DFT results

[DFT-r2SCAN] Sr3Ga4O9 (P-1): hydrostatic bulk modulus = 80.2 GPa
[DFT-r2SCAN] Ge2ON2 (Imm2): hydrostatic bulk modulus = 79.0 GPa